Computed values

When TiMoSi2 (space group Pmn2_1) is calculated with HSE06 hybrid DFT, the calculated band gap is 0.00 eV.
When Sc2AlN3 (space group Immm) (-1.5% uniaxial strain along [001]) is calculated with M05-2X, the calculated band gap is 4.46 eV.
When CdGeBr6 (space group R-3) is calculated with DFT (PBEsol) (remark: without LO-TO splitting), the highest zone-center phonon frequency is 200 cm⁻¹.
When TaPdS2 (space group R-3m) (lattice parameters set to VPdS2 values) is calculated with AM05, the density of states within about 0.2 eV of the Fermi level is 0.262 states/eV per atom and the mean Fermi velocity is 5.963 10⁵ m/s.
When CoV2O6 (space group C2/m) is calculated with r2SCAN meta-GGA (remark: without LO-TO splitting), the highest zone-center phonon frequency is 967 cm⁻¹.
We ran SevenNet-0+D3(BJ) (machine-learned potential) on Ga2PbBr6 (space group R3) (ε_biax = -3% in the (0001) plane) (remark: without LO-TO splitting) and found that its highest zone-center phonon frequency is 264 cm⁻¹.
When In4BiSb3 (space group P-43m) is calculated with DFT (PBEsol), the volume is 35.4 Å³ per atom.
When Au2AlGaSSe3 (space group P1) is calculated with DFT (PBEsol), the mean electron effective mass is 0.27 electron masses.
We ran r2SCAN50 on InGa5As3Sb3 (space group P3m1) and found that its calculated band gap is 2.37 eV.
We ran HISS on In2AlN2P (space group P3m1) and found that its density of states within about 0.4 eV of the Fermi level is 0.024 states/eV per atom.
We ran OFR2 on Ge3Si2 (space group R-3m) and found that its calculated smallest direct gap is 0.798 eV.
When AgNiP (space group F-43m) is calculated with r2SCAN meta-GGA, the density of states within about 0.2 eV of the Fermi level is 0.638 states/eV per atom and the mean Fermi velocity is 6.112 10⁵ m/s.
We ran r2SCAN meta-GGA on ZnInGaSe2STe (space group P1) and found that its calculated smallest direct gap is 1.629 eV.
We ran r2SCANh on PtB2O4 (space group C2/c) and found that its calculated band gap is 0.46 eV.
We ran HSE06 hybrid DFT on MgTiF6 (space group Fm-3m) and found that its calculated band gap is 6.84 eV.
When K2HfCl2I4 (space group C2/m) (uniaxially strained by +1.2% along [001]) is calculated with HSE06 hybrid DFT, the calculated band gap is 3.04 eV.